Calculated properties

Within G0W0@ωB97X-D3(BJ)//ωB97X-D3(BJ), gaseous Cu(acac)(PMe3) (name: (acetylacetonato)(trimethylphosphine)copper) (remark: not checked against measurements) is found to have a binding energy of occupied level 31 (counted from the highest, with levels of like energy grouped) of 30.4 eV.
Within G0W0@ωB97X-D3(BJ)//ωB97X-D3(BJ), gaseous Ir(iPr-amd)(CO) (name: carbonyl(N,N'-diisopropylacetamidinato)iridium) (remark: not checked against measurements) is found to have a binding energy of occupied level 31 (counted from the highest, with levels of like energy grouped) of 33.2 eV.